We ran TPSS on Ba2HgAsP [Cmc2_1] (remark: doubtful: it includes the strain energy of another functional's geometry) and found that its mixing enthalpy with respect to Cmc21 Ba2HgAs2 and Cmc21 Ba2HgP2 is -4.914 meV/atom.